Si0.53125Ge0.375Sn0.09375/Ge on Ge(110) by HSE06+SOC -> electron barrier from the first layer into the second layer 0.156 eV, hole barrier from the first layer into the second layer -0.275 eV, calculated band gap E_g of the first layer 0.835 eV, calculated band gap E_g of the second layer 0.716 eV